Calculated properties

With EAM (force field), we obtain for Ti3Ag [Pm-3n] (remark: without LO-TO splitting) a maximum zone-center phonon frequency (no LO-TO splitting) of 371 cm^-1.
Calculations on V4TiO8 [C2/m] (at the lattice parameters of Al4TiO8) with r2SCAN yield a total magnetic moment per atom of 0.62 μB/atom.